DFT results

At the rev-vdW-DF2 level, substitutional B at the Mo site 5.0 Å below the Si-terminated (112) surface of tetragonal MoSi2 (B displaced from the lattice site after relaxation) (remark: metastable, as the impurity lies lower away from the site) shows a height of B above the clean surface's top atoms of -5.23 Å, a displacement of B from the lattice site of 1.33 Å, a distance from B to the nearest Si of 1.99 Å, a distance from B to the nearest Mo of 2.26 Å, a Bader charge of B of -1.36 e and a largest displacement of a host atom of 0.28 Å.
According to rev-vdW-DF2, B substituting for one Si atom at a depth of 2.5 Å in Ni/Si-terminated NiSi(111) (shortest axis b, longest axis c) has a height of B above the clean surface's top atoms of -2.60 Å, a displacement of B from the lattice site of 0.15 Å, a distance from B to the nearest Ni of 2.03 Å, a Bader charge of B of -0.09 e and a largest displacement of a host atom of 0.38 Å.
At the rev-vdW-DF2 level, atomic B on the Al/Sc-terminated Al3Sc(111) surface (1.1 B atoms/nm², most stable site) shows a height of B above the clean surface's top atoms of 0.20 Å, a distance from B to the nearest Al of 2.08 Å and a Bader charge of B of -2.26 e.
At the rev-vdW-DF2 level, the TS for inward diffusion of B at Si-terminated CoSi2(111) (B at 2.0 at./nm², between its strongest binding sites 0 to 2.58 Å and 2.58 to 5.16 Å under the surface) shows a height of B above the clean surface's top atoms of -2.88 Å, a distance from B to the nearest Si of 1.96 Å, a distance from B to the nearest Co of 2.14 Å and a Bader charge of B of -0.71 e.
According to rev-vdW-DF2, a substitutional B atom in the top layer of Mo(110) has a height of B above the clean surface's top atoms of -0.47 Å, a displacement of B from the lattice site of 0.69 Å, a distance from B to the nearest Mo of 2.31 Å, a Bader charge of B of -0.75 e and a largest displacement of a host atom of 0.07 Å.